Calculations on Cr<sub>2</sub>Mn<sub>3</sub>Al in P4/mmm with PET-OMat-S (machine-learned potential) yield a lowest optical phonon frequency at Γ (imaginary shown as negative) of 134.6 cm⁻¹.
Calculations on Sr<sub>2</sub>Lu<sub>2</sub>O<sub>5</sub> in P4/mmm with SOGGA yield a lowest optical phonon frequency at Γ (imaginary shown as negative) of -82.69 cm⁻¹.
With HSE06, we obtain for Ta<sub>4</sub>RhSn in I422 a lowest optical phonon frequency at Γ (imaginary shown as negative) of 33.95 cm⁻¹.
With MACE-MPA-0 (machine-learned potential), we obtain for LiCa<sub>4</sub>TaNb<sub>2</sub>O<sub>12</sub> in I4/mmm a lowest optical phonon frequency at Γ (imaginary shown as negative) of -225.1 cm⁻¹.
Calculations on rutile hafnium oxide in P4<sub>2</sub>/mnm with PBEsol yield a lowest optical phonon frequency at Γ (imaginary shown as negative) of 96.41 cm⁻¹, a mean high-frequency relative permittivity of 4.723, an isotropically averaged refractive index n(λ → ∞) of 2.173 and a signed birefringence (n<sub>ε</sub> − n<sub>ω</sub>) of 0.134. As measured, HfO2 (phase not stated) has an electronic permittivity of 4 (from refractive index squared) and a refractive index of 2.08 (at 480 nm).
With r2SCAN, we obtain for Au<sub>6</sub>InSb in I4/mmm a lowest optical phonon frequency at Γ (imaginary shown as negative) of 27.41 cm⁻¹.
Calculations on In6N2P3Sb in Pm with PET-OMat-S (machine-learned potential) yield a lowest optical phonon frequency at Γ (imaginary shown as negative) of 39.71 cm⁻¹.
Calculations on HfMnAg in I4mm with MACE-MPA-0 (machine-learned potential) (remark: doubtful: it relaxed to a cell whose proportions differ from the given one's by over 8%) yield a lowest optical phonon frequency at Γ (imaginary shown as negative) of 103.8 cm⁻¹.
With SevenNet-l3i5 (machine-learned potential), we obtain for CoBi2O6 in P-31m a lowest optical phonon frequency at Γ (imaginary shown as negative) of 38.02 cm⁻¹.
Calculations on Fe<sub>2</sub>Pt<sub>7</sub> in Fmmm with PET-OMat-S (machine-learned potential) yield a lowest optical phonon frequency at Γ (imaginary shown as negative) of 81.89 cm⁻¹.
With HSE06, we obtain for SrAuO<sub>2</sub> in R-3m a lowest optical phonon frequency at Γ (imaginary shown as negative) of 106.7 cm⁻¹.
With PET-OMAD-S (machine-learned potential), we obtain for Ba<sub>3</sub>In<sub>2</sub>Ge<sub>4</sub> in C2/m a lowest optical phonon frequency at Γ (imaginary shown as negative) of 50.43 cm⁻¹.
Calculations on CaAuAs in P4/nmm with PET-OMAD-S (machine-learned potential) yield a lowest optical phonon frequency at Γ (imaginary shown as negative) of 32.28 cm⁻¹.
With PET-OMAD-S (machine-learned potential), we obtain for Mg<sub>3</sub>In<sub>2</sub>Pb<sub>3</sub> in Immm a lowest optical phonon frequency at Γ (imaginary shown as negative) of 25.03 cm⁻¹.
Calculations on Co<sub>4</sub>PtPd<sub>4</sub> in I4/mmm with EAM (force field) yield a lowest optical phonon frequency at Γ (imaginary shown as negative) of 101.9 cm⁻¹.
With PET-OMat-S (machine-learned potential), we obtain for Hf<sub>2</sub>ScN in P6<sub>3</sub>/mmc a lowest optical phonon frequency at Γ (imaginary shown as negative) of 32.25 cm⁻¹.